Simulation summary

crystal & space group & case & functional & remark & result \\
\hline
Ge & - & substitutional I atom (I_Ge), 1E20 defects/cc, defect charge +1, free-carrier scattering off & HSE06 (partly with r2SCAN force constants) + T-matrix and Boltzmann transport & the same calculation in r2SCAN missed its lab check on dopants that give free carriers; rough, as its electronic state depends on the k-points; the force constants are rough & drop in κ_lat at T = 300 K 57 %; 1/κ_defective − 1/κ_pristine at 300 K 20 m K/kW \\
WSi2 & I4/mmm & Ga atom occupying a W lattice site (Ga_W) & DFT (r2SCAN) & not checked against measurements; may not be converged with the cell's size & solution energy of Ga relative to bulk Ga and bulk W 4.64 eV \\
C/InAs(110) (single adatom, bare surface) & - & - & r2SCAN+rVV10 & a lower site may have been missed & shortest interatomic distance to As at the top of the lowest hopping barrier 1.90 angstrom; transition-state height above the clean surface's topmost atom, for the lowest-barrier hop -0.63 angstrom; Bader charge in the transition state (TS) of the easiest hop -0.81 e; abs(m_s) of the adatom from Hirshfeld partitioning, saddle point of the lowest-barrier hop 0.06 Bohr magnetons \\
amorphous Ga-Zn mixed oxide with a molar Ga-to-Zn ratio of 1:1 & - & O atom (bonded to 2 Ga and 1 Zn; 1.81 Å from the defect) at an O vacancy holding two H (charge +2; as one H on metal and a hydroxyl; the missing O was bonded to 2 Ga and 1 Zn; nearest metals Ga at 1.8 Å, Zn at 2.2 Å, Ga at 2.9 Å, Zn at 3.1 Å and Ga at 3.2 Å) & DFT (r2SCAN) & such values missed their lab check; a learned potential made the glass & ¹⁷O C_Q 4.77 MHz; electric-field-gradient (EFG) asymmetry η 0.65 \\
C_Si–F complex near the interface between SiO2 and the polar faces of 4H-SiC & - & depth 0.8 Å in the 4H-SiC, SiO2 on Si-face (0001), interface 1 & DFT (r2SCAN) & one site in one model; not checked against measurements & energy required to remove the F atom to a free neutral atom at fixed defect charge 0 5.36 eV; energy required to remove the F atom to a free neutral atom at fixed defect charge -1 4.11 eV; binding energy relative to an isolated F atom with the Fermi level at midgap of 4H-SiC (positive = bound) 5.36 eV; F binding energy E_b (free-atom reference, positive if bound, E_F at the 4H-SiC CBM) 5.13 eV \\
O monomer on Ru(10-10) & - & - & r2SCAN+rVV10 & this method missed its lab check on barriers; the slab's magnetism may be an artefact & lowest hopping diffusion barrier 0.493 eV \\
gaseous In(OiPr)2 & - & name: diisopropoxoindium & binary-encounter-Bethe (BEB) theory on Hartree-Fock orbitals with an ωB97M-V threshold & this method missed its lab check & peak electron-impact total ionization cross section (TICS) 22.4 Å² \\
low-cristobalite SiO2(101) carrying 4.9 non-geminal silanols per nm², with 4.9 HCl per nm² added & - & one impact of a neutral 25 eV Ar atom, θ_i = 0°, b = 1.69 Å from H at +0.7 Å and 1.79 Å from O at 0 Å relative to the top, T_slab = 0 K, depth positive below the host's top atom and negative above & r2SCAN molecular dynamics & one trajectory, not a mean & potential energy gain after 36.9 fs 2.21 eV; potential energy gain after 43.1 fs 3.32 eV; potential energy gain after 66.5 fs 14.02 eV; potential energy gain after 147.5 fs 9.73 eV; potential energy gain after 210.5 fs 8.50 eV; potential energy gain after 277.7 fs 6.15 eV \\
polar orthorhombic (Pca21) HfO2 with Ba on 6.25% of the cation sites and Ta on 12.5% of the cation sites & - & stress-free, one quasi-random Hf26Ta4Ba2O64 cell, uniform polarization reversal with oxygen crossing the cation planes, through Pbcm & DFT (r2SCAN) & the same calculation in r2SCAN+rVV10 missed its lab check; real films switch at far lower fields & forward-switching intrinsic E_c, from the steepest gradient of the energy–polarization path 14.6 MV/cm; backward intrinsic coercive field (maximum-slope estimate from the switching path) 18.3 MV/cm \\
bixbyite In2O3 & Ia-3 & Zn on In's site next to Zn on In's site, charge -1, spin 1/2, on the In site with 6 O at a mean 2.18 Å and the In site with 6 O at a mean 2.19 Å, about C1 symmetry, nucleus: In with 6 O at 2.15 to 2.26 Å, 4.06 Å from the atom with the most spin & r2SCAN on HSE06 geometries & this charge is never the stable one & quadrupolar coupling constant C_Q of ¹¹⁵In -113 MHz; Voronoi atomic spin population ρ -0.001 electrons \\
amorphous phase of In-Ga-Zn-O with 2:3:1 cation stoichiometry & - & In atom (bonded to 5 O at 2.09 to 2.23 Å), pristine structure from quench run 7 & HSE06 on r2SCAN geometries & such values missed their lab check, which had only other elements; a learned potential made the glass & nuclear quadrupole interaction constant C_Q(¹¹⁵In) 287 MHz \\
amorphous In-Ga-Zn oxide (In:Ga:Zn = 1:1:2) & - & O atom (bonded to 1 Ga and 2 Zn; 3.35 Å from the defect) at interstitial H (charge -1; as a hydroxyl; nearest metals Ga at 2.3 Å, Ga at 2.4 Å, In at 2.8 Å, In at 2.8 Å and Zn at 2.9 Å) & DFT (r2SCAN) & such values missed their lab check; a learned potential made the glass; it may ionize in a larger cell; metals trap two of the electrons, and in HSE06 such forms are almost never as stable as charge +1; includes a lasting rearrangement of the glass & ¹⁷O C_Q 4.42 MHz; electric-field-gradient (EFG) asymmetry η 0.66 \\